First-principles data

formula; case; functional; remark; transition-state energy referenced to the vapour-phase reactant [eV]
reaction MoHCp(CO)3* → MoH(cyclo[CCHCHCHCH])(CO)3* + H* on Mo(110) precovered with 11.4 H per nm²; A = 1.75 nm²; RPBE//rev-vdW-DF2; the barrier may be far too high, as the path may not begin at the reactant's lowest pose; 0.08